Calculated properties

r²SCAN-D4/SMD//B3LYP-D4 predicts that the aqueous cleavage of the Ti-O bond of TiF3-OSi(OH)3 (a cluster model of a silicate of Ti) by acid hydrolysis with H3O⁺ (1 M etchant, +3 explicit H2O, hydrolytic cleavage) (remark: this method missed its lab check; the metal has fewer neighbors than in many solids, so may react far more easily than its film; the metal may hold too few waters; ωB97M-V's barriers on metals are below measured ones; forms with a further bridge, which can be much lower, were left out) has a maximum Gibbs energy rise from the reactants or any minimum to a later transition state at 25 °C of 49.9 kJ mol⁻¹ and a log₁₀(k_TST/s⁻¹) per bond (25 °C, [etchant] = 1 M) of 4.0.

ωB97M-V on a saddle from the learned potential OrbMol-v2 gives the gas-phase ligand exchange via proton transfer TiCl4 + CH3C(O)OH → Ti(CH3C(O)O)Cl3 + HCl (remark: not checked against measurements; DFT didn't confirm this saddle) an electronic energy change from the separated reactants to the transition structure on the singlet potential energy surface of 9.4 kJ mol⁻¹.

HSE06 on r²SCAN geometries gives an In atom (bonded to 6 O at 2.03 to 2.42 Å) in non-crystalline In–Ga–Zn oxide with [In]:[Ga]:[Zn] = 2:1:1 (defect-free, melt-quenched sample 8) (remark: such values missed their lab check, which had only other elements; a learned potential made the glass; the sign means little, as η is near 1) a ¹¹⁵In quadrupolar coupling constant C_Q of -363 MHz.

harmonic transition-state theory on r²SCAN+rVV10//rev-vdW-DF2 gives the ligand detachment step from IrO(chd)* to chd* + IrO* at the Ir(100) surface (chd: 1,3-cyclohexadiene) (remark: the same calculation in rev-vdW-DF2 missed its lab check on barriers; the barrier may be far too high, as the path may not begin at the reactant's lowest pose; DFT didn't follow the whole path; the saddle is mainly another motion than the bond's breaking) a log10 of the forward rate constant in s⁻¹ at 200 °C of -1.0, a log10 of the forward rate constant in s⁻¹ at 300 °C of 1.3, a log10 of the forward rate constant in s⁻¹ at 400 °C of 3.0 and a log10 of the backward rate constant in site⁻¹ s⁻¹ at 300 °C and unit coverages of -9.5.